74.3ZrO₂–14.7TiO₂–4.7Al₂O₃–6.3HfO₂ glass (mol%) | r2SCAN with HSE06's shift (remark: a learned potential made the glass) | theoretical Tauc gap 4.51 eV | refractive index at 633 nm 2.204
amorphous Zr70Y21Hf9 oxynitride with 8% N | r2SCAN with HSE06's shift (remark: a learned potential made the glass) | theoretical Tauc gap 4.19 eV | refractive index at 633 nm 2.213
As₁₀Se₇₇Te₁₃ glass | r2SCAN with HSE06's shift (remark: a learned potential made the glass; this method failed a lab check: Tauc gap, between like materials) | theoretical Tauc gap 1.18 eV
Si₁₅Se₈₅ glass | r2SCAN with HSE06's shift (remark: a learned potential made the glass; this method failed a lab check: Tauc gap, between like materials) | theoretical Tauc gap 1.68 eV
SiO₁.₂₁₇N₀.₅₂₂ glass | r2SCAN with HSE06's shift (remark: a learned potential made the glass) | theoretical Tauc gap 5.15 eV | refractive index at 633 nm 1.631
45SnO₂–40ZnO–15WO₃ glass (mol%) | r2SCAN with HSE06's shift (remark: a learned potential made the glass) | theoretical Tauc gap 3.09 eV | refractive index at 633 nm 2.054
Si₀.₆₁Al₀.₃₉O₀.₅₅₅N₀.₈₃₃ glass | r2SCAN with HSE06's shift (remark: a learned potential made the glass) | theoretical Tauc gap 5.02 eV | refractive index at 633 nm 1.880
Ge₂₅As₂₄Te₅₁ glass | r2SCAN with HSE06's shift (remark: a learned potential made the glass; this method failed a lab check: Tauc gap, between like materials) | theoretical Tauc gap 0.649 eV
67Ta₂O₅–33Bi₂O₃ glass (mol%) | r2SCAN with HSE06's shift (remark: a learned potential made the glass) | theoretical Tauc gap 4.29 eV | refractive index at 633 nm 2.184
amorphous Si50B44Al6 oxide | r2SCAN with HSE06's shift (remark: a learned potential made the glass) | theoretical Tauc gap 8.08 eV | refractive index at 633 nm 1.467
Ge₃₈In₁₂Te₅₀ glass | r2SCAN with HSE06's shift (remark: a learned potential made the glass; this method failed a lab check: Tauc gap, between like materials) | theoretical Tauc gap 0.507 eV
79.8HfO₂–12.4Al₂O₃–7.9MgO glass (mol%) | r2SCAN with HSE06's shift (remark: a learned potential made the glass) | theoretical Tauc gap 5.71 eV | refractive index at 633 nm 1.991
61.5HfO₂–35.9BaO–2.6Sc₂O₃ glass (mol%) | r2SCAN with HSE06's shift (remark: a learned potential made the glass) | theoretical Tauc gap 5.35 eV | refractive index at 633 nm 1.964
Sb₃₄Ge₂₇Se₃₉ glass | r2SCAN with HSE06's shift (remark: a learned potential made the glass; this method failed a lab check: Tauc gap, between like materials) | theoretical Tauc gap 0.517 eV
amorphous Al65Zr24Si11 oxide | r2SCAN with HSE06's shift (remark: a learned potential made the glass) | theoretical Tauc gap 5.51 eV | refractive index at 633 nm 1.795
67.5HfO₂–25.2Nb₂O₅–7.3Al₂O₃ glass (mol%) | r2SCAN with HSE06's shift (remark: a learned potential made the glass) | theoretical Tauc gap 4.33 eV | refractive index at 633 nm 2.122
amorphous Sb36Ge31Se33 | r2SCAN with HSE06's shift (remark: a learned potential made the glass; this method failed a lab check: Tauc gap, between like materials) | theoretical Tauc gap 0.291 eV
amorphous Si oxynitride with 64% N | r2SCAN with HSE06's shift (remark: a learned potential made the glass) | theoretical Tauc gap 5.12 eV | refractive index at 633 nm 1.854
Hf₀.₇₇Zr₀.₁₇Si₀.₀₆O₁.₅₀₅N₀.₃₃ glass | r2SCAN with HSE06's shift (remark: a learned potential made the glass) | theoretical Tauc gap 4.15 eV | refractive index at 633 nm 2.209
As₄₃Ge₂₂Te₃₅ glass | r2SCAN with HSE06's shift (remark: a learned potential made the glass; this method failed a lab check: Tauc gap, between like materials) | theoretical Tauc gap 0.721 eV
Si₀.₉₅Al₀.₀₅O₁.₀₅N₀.₆₁₇ glass | r2SCAN with HSE06's shift (remark: a learned potential made the glass) | theoretical Tauc gap 4.76 eV | refractive index at 633 nm 1.682
amorphous B60Mg22Si18 oxynitride with 20% N | r2SCAN with HSE06's shift (remark: a learned potential made the glass) | theoretical Tauc gap 6.18 eV | refractive index at 633 nm 1.601
Hf₀.₄₈Zr₀.₃₁Al₀.₂₁O₁.₇₀₃N₀.₁₂₈ glass | r2SCAN with HSE06's shift (remark: a learned potential made the glass) | theoretical Tauc gap 4.30 eV | refractive index at 633 nm 2.128
66ZrO₂–34TiO₂ glass (mol%) | r2SCAN with HSE06's shift (remark: a learned potential made the glass) | theoretical Tauc gap 4.35 eV | refractive index at 633 nm 2.250